First-principles data

At the rev-vdW-DF2 level, Al/Ir(100) adlayer system with atomic Al (1.19 nm² cell) shows a work function at a coverage of 0.8 per nm² of 5.40 eV, a mean atoms-in-molecules (Bader) net charge per adsorbate at 0.8 per square nanometre of 1.50 e, a work function at a coverage of 3.4 per nm² of 4.53 eV, a mean atoms-in-molecules (Bader) net charge per adsorbate at 3.4 per square nanometre of 1.48 e, a work function at a coverage of 5.0 per nm² of 4.09 eV and a mean atoms-in-molecules (Bader) net charge per adsorbate at 5.0 per square nanometre of 1.46 e.
At the LDA level, Sr and Hf co-doped wurtzite AlN (4.17% and 4.17% of cation sites, respectively) (stress-free, one quasi-random Al44Sr2Hf2N48 cell) (remark: the same calculation in r2SCAN+rVV10 missed its lab check) shows an ordinary component of the high-frequency dielectric tensor, E ⊥ c of 4.76 and an extraordinary component of the high-frequency dielectric tensor, E ∥ c of 4.97.
According to LAK on r2SCAN geometries, an O atom (bonded to 4 In at 2.09 to 2.24 Å) in a-In-Ga-O (cation ratio In:Ga = 3:1) (defect-free, quenched sample 4) (remark: such values missed their lab check; a learned potential made the glass) has a C_Q (e²qQ/h) of ¹⁷O of 1.70 MHz.
At the BEEF-vdW on rescaled rev-vdW-DF2 geometries level, W in place of one Mo atom 4.1 Å below the Si-terminated Mo3Si(110) surface (remark: the same calculation in rev-vdW-DF2 missed its lab check on pure metals) shows an E_f(W_Mo) with respect to solid W and Mo of 0.36 eV.
According to HSE06, Tc incorporated on the Hf sublattice in monoclinic HfO₂ (spin state with total moment 2 μB for defect charge +1 and 3 μB for defect charge 0) has a (+/0) level relative to the valence band maximum of 1.94 eV and a (+/0) level's depth below the conduction band minimum of 3.78 eV.
At the optB86b-vdW level, a parallel bilayer of GaSe-type AlS on H-MoTe2 midway between AbA BccB and AbA CaaC stacking (sites lettered from the bottom, anions in capitals, strained to a common lattice) (remark: not checked against measurements) shows an electrostatic potential jump from the vacuum below to the vacuum above of 48.1 mV.
At the LAK on r2SCAN geometries level, a Ga atom (bonded to 4 O; 3.97 Å from the defect) at an O vacancy (charge +2; the missing O was bonded to 3 In and 1 Ga; nearest metals Ga at 2.1 Å, In at 2.3 Å, In at 2.4 Å, In at 2.5 Å and Zn at 3.1 Å) in glassy InGaZnO4 (remark: such values missed their lab check; a learned potential made the glass; includes a lasting rearrangement of the glass) shows a gallium-71 quadrupolar coupling C_Q of 13.8 MHz.
According to scalar-relativistic r2SCAN, an isolated pair of neutral Ag and Cd atoms (lowest electronic state found, spin-unrestricted) has a total spin squared ⟨S²⟩ at an interatomic distance of 2.4 Å of 0.76 and a total spin squared ⟨S²⟩ at an interatomic distance of 2.6 Å of 0.76.
At the RPBE//rev-vdW-DF2 level, the reaction Ta(N(CH3)2)3(NH)* → Ta(N(CH3)2)3N* + H* on N-terminated ε-TaN(10-11) shows a barrier height from the adsorbed reactant to the transition state of 1.32 eV.
At the r2SCAN-D4//ωB97X-D3(BJ) level, gaseous V(NEtMe) (name: (ethylmethylamido)vanadium) (remark: not checked against measurements) shows a vertical IP of 6.17 eV, an adiabatic ionization potential with rearrangement of the cation of 5.88 eV, an electron affinity (vertical) of 0.29 eV, an adiabatic electron affinity (AEA) of 0.36 eV and a vertical electron detachment energy of the anion of 0.40 eV.
According to ωB97X-D3(BJ), gaseous SbHMe⁺ (singlet, cation of: hydrido(methyl)antimony) has an E_ZPE of 1.138 eV, a min. harmonic vib. freq. of 132 cm⁻¹ and a harmonic wavenumber of the highest-frequency mode of 3203 cm⁻¹.
At the r2SCAN+rVV10 level, the P21/c monoclinic phase of Hf0.5Zr0.5O2 with Co dopants at 6.25% of cation sites and charge-neutralizing O vacancies at 3.12% of sites (stress-free, one quasi-random Hf15Zr15Co2O62 cell) shows a monoclinic angle β of 99.6 °, an average volume per cation of 34.56 Å3 and a M_tot per cell (spin only, FM start) of 6 Bohr magnetons.
At the LAK on r2SCAN geometries level, an O atom (bonded to 2 Ga and 1 Zn; 3.18 Å from the defect) at an O vacancy (charge 0; the missing O was bonded to 2 Ga and 1 Zn; nearest metals Zn at 1.6 Å, Ga at 1.6 Å, Ga at 2.7 Å, Zn at 3.7 Å and Ga at 3.7 Å) in a-Ga-Zn-O (cation ratio Ga:Zn = 1:1) (remark: such values missed their lab check; a learned potential made the glass) shows a C_Q (e²qQ/h) of ¹⁷O of 5.23 MHz.
At the r2SCAN+rVV10//rev-vdW-DF2 level, the reaction Ti(CH3CH(CH3)O)(CH3C(CH3)O)* → Ti(CH3CH(CH3)O)* + CH3C(CH3)O* on Si/Ti-terminated C54-TiSi2(131) (axes a < b < c) (remark: this method puts whole depositions too far uphill) shows a Δ_rE for separately adsorbed species of 1.15 eV.
At the B2GP-PLYP-D3(BJ)//ωB97X-D3(BJ) level, gaseous NbOF⁻ (quartet, anion of: fluorooxoniobium) (remark: the doublet is spin-contaminated, so the true gap may differ much; a ground state's spin is unsure) shows a doublet–quartet electronic energy gap (E_D − E_Q) of 0.15 eV.
According to r2SCAN, a Ga atom (bonded to 4 O at 1.81 to 1.87 Å) in amorphous indium gallium zinc oxide with an atomic ratio of In:Ga:Zn = 5:1:6 (defect-free, quenched sample 1) (remark: such values missed their lab check; a learned potential made the glass; the sign means little, as η is near 1) has a gallium-71 quadrupolar coupling C_Q of -12.3 MHz and a η (EFG) of 0.91.